DFT results

PbTiO3 (P21/m) by r2SCAN+rVV10 → single-crystal elastic constant C11 184 GPa, single-crystal elastic constant C12 64.5 GPa, single-crystal elastic constant C13 38.1 GPa, single-crystal elastic constant C22 265 GPa, single-crystal elastic constant C23 22.3 GPa, single-crystal elastic constant C33 42.4 GPa
HoHP4O12 (P21/c) by DFT-r2SCAN → Ho 5d orbital occupancy per atom 1.1, normalized first moment of the occupied Ho 5d projected density of states about the VBM -3.40 eV, H 1s orbital occupancy per atom 0.4, normalized first moment of the occupied H 1s projected density of states about the VBM -7.26 eV, P 3p orbital occupancy per atom 1.1, normalized first moment of the occupied P 3p projected density of states about the VBM -5.66 eV
Sr4Zr4O11 (Pm) by DFT-r2SCAN → single-crystal elastic constant C11 257 GPa, single-crystal elastic constant C12 85.2 GPa, single-crystal elastic constant C13 100 GPa, single-crystal elastic constant C22 212 GPa, single-crystal elastic constant C23 79.9 GPa, single-crystal elastic constant C33 266 GPa
Tl2ZrS3 (P21/m) by r2SCAN+rVV10 → modulus of rigidity (G) 19.0 GPa, elastic modulus (E) 48.9 GPa, Poisson coefficient 0.28, ρ_calc 6.53 g cm⁻³, modulus of hydrostatic compression 37.1 GPa, universal elastic anisotropy index 1.6